Simulation summary

RPBE at r²SCAN's lattice predicts that a native oxygen interstitial neighboring indium-site molybdenum in bixbyite In2O3 (charge state +3, C1 symmetry) (remark: the defect has a further local mode, which wasn't calculated) has a bond length r(O–O) in the defect center of 1.457 Å.

r²SCAN+rVV10 predicts that a surface O atom (bonded to O and 3 Hf; 1.4 Å below the adsorbate-free surface's top heavy atom) beside reacted F2 (split into 2 × F (on Hf)) on (-111)-oriented monoclinic HfO2 after surface hydroxylation (2.3 × 10¹⁴ terminal and 2.3 × 10¹⁴ bridging OH groups/cm²) (adsorbate coverage of 0.76 per nm²) (remark: other products may be lower) has a bond length d(O-O) of 1.47 Å, a distance from O to its nearest bonded Hf neighbour of 2.24 Å and a d_max(O–Hf) of 2.31 Å.